Formula & Space group & Case & Method & Remark & Substitution energy [eV] \\
\hline
PbTi3O7 & P21/m & Zr substituting for Ti (site 3 of 3), 1 in 12 & r²SCAN+rVV10 & - & -0.7 \\
BaCaMg & No. 107 & copper-for-magnesium substitution, 1 in 9 & DFT-PBEsol & - & 0.5 \\
Be$_{6}$NiZn & No. 166 & aluminum-for-beryllium substitution (next to 10 Be, 1 Ni and 3 Zn), 1 in 24 & r²SCAN+rVV10 & doubtful & 0.6 \\
Ge$_{2}$O$_{12}$Y$_{5}$ & No. 12 & sulfur-for-oxygen substitution (site 3 of 4), 1 in 24 & DFT (LDA) & doubtful: it includes the strain energy of another functional's geometry & 1.9 \\
CuO$_{4}$Sn$_{3}$ & - & phosphorus-for-oxygen substitution (next to 4 Sn) in a sheet, 1 in 16 & DFT-PBEsol & - & 5.0 \\
Ag$_{2}$HgS$_{4}$Sn & No. 31 & bismuth-for-tin substitution, 1 in 4 & r²SCAN+D3(BJ)-ATM & doubtful: it includes the strain energy of another functional's geometry & 1.5 \\
Sr2Zn4In3Ge & C222 & Au substituting for Zn (site 2 of 3), 1 in 12 & PET-OMat-S (machine-learned potential) & - & -0.5 \\
InTa$_{5}$ & No. 12 & zirconium-for-tantalum substitution (site 1 of 3), 1 in 20 & DFT-PBEsol & - & -0.2 \\
Li2MnBr5 & Cm & Ge substituting for Mn, 1 in 4 & DFT-PBEsol & - & 0.9 \\
Ir2ZnGa & Fm-3m & Si substituting for Ga, 1 in 8 & DFT-r2SCAN & - & -0.7 \\
Sr2Ir3O8 & C2/m & S substituting for O (site 3 of 3), 1 in 16 & DFT-PBEsol & doubtful & 2.0 \\
Al$_{5}$CoSc & No. 123 & iron-for-cobalt substitution, 1 in 4 & optB88-vdW & doubtful: it includes the strain energy of another functional's geometry & 0.5 \\
NiAs-type SeTi & - & yttrium-for-titanium substitution, 1 in 18 & DFT-PBEsol & - & -0.3 \\
Al$_{2}$As$_{2}$InSb & No. 6 & titanium-for-indium substitution (next to 3 As and 1 Sb), 1 in 4 & DFT (LDA) & doubtful: it includes the strain energy of another functional's geometry & 0.3 \\
In$_{2}$NiY & No. 63 & cobalt-for-nickel substitution, 1 in 8 & DFT-PBEsol & - & 0.6 \\
CuIr$_{5}$MoW$_{5}$ & No. 6 & rhenium-for-tungsten substitution (site 5 of 5), 1 in 10 & MACE-MPA-0 (machine-learned potential) & - & -0.1 \\
Ru$_{5}$Si$_{4}$Ti & No. 123 & bismuth-for-silicon substitution (site 2 of 2), 1 in 16 & PET-MAD-S 1.6 (machine-learned potential) & - & 4.2 \\
BiO$_{4}$Ta & No. 2 & hafnium-for-bismuth substitution (site 2 of 2), 1 in 4 & DFT-HSE06 & doubtful: it includes the strain energy of another functional's geometry & -4.4 \\
HgPb$_{2}$Sr$_{4}$ & No. 166 & gallium-for-lead substitution, 1 in 8 & MACE-MPA-0 (machine-learned potential) & - & 0.8 \\
Pb2Sn4S3Se3 & P2/m & Ga substituting for Sn (site 1 of 2), 1 in 8 & PET-OMAD-S (machine-learned potential) & - & 0.4 \\
AgS$_{4}$ScSn & No. 74 & chlorine-for-sulfur substitution (next to 1 Ag, 1 Sc and 2 Sn), 1 in 16 & optB88-vdW & doubtful: it includes the strain energy of another functional's geometry & -0.9 \\
Ba$_{2}$Cd & No. 139 & tin-for-cadmium substitution, 1 in 9 & PET-OMat-S (machine-learned potential) & - & -0.8 \\
Cs$_{2}$I$_{5}$STa & No. 107 & bromine-for-sulfur substitution, 1 in 4 & PET-OMat-S+D3(BJ) (machine-learned potential) & - & -0.2 \\
F$_{2}$Rb & No. 139 & cesium-for-rubidium substitution, 1 in 8 & DFT-PBEsol & - & -0.4 \\
PS$_{2}$Zr$_{2}$ & No. 166 & chlorine-for-sulfur substitution, 1 in 14 & rev-vdW-DF2 & doubtful: it includes the strain energy of another functional's geometry & -0.4 \\
AtBi & No. 12 & antimony-for-bismuth substitution (3-fold site), 1 in 12 & HSE06+D3(BJ) & doubtful: it includes the strain energy of another functional's geometry & 0.1 \\
As$_{2}$Se$_{3}$ & No. 12 & tungsten-for-arsenic substitution (3-fold site), 1 in 12 & rVV10 & doubtful & 1.5 \\
V2CdBr6 & - & Hf substituting for V in a sheet, 1 in 10 & vdW-DF-cx & doubtful: it includes the strain energy of another functional's geometry & 0.1 \\
NTi$_{3}$Zn$_{3}$ & No. 227 & indium-for-zinc substitution (6-fold site), 1 in 12 & r²SCAN+rVV10 & - & 0.5 \\
O$_{6}$PbSr$_{2}$Zr & No. 14 & tantalum-for-zirconium substitution, 1 in 4 & MACE-MPA-0 (machine-learned potential) & - & -0.2 \\
Mo$_{2}$P$_{7}$Ta$_{3}$W$_{2}$ & No. 156 & manganese-for-tungsten substitution (site 1 of 2), 1 in 6 & DFT-r2SCAN & - & 0.8 \\
GePdS & No. 29 & thallium-for-germanium substitution, 1 in 8 & SCAN+rVV10 & doubtful: it includes the strain energy of another functional's geometry & 1.7 \\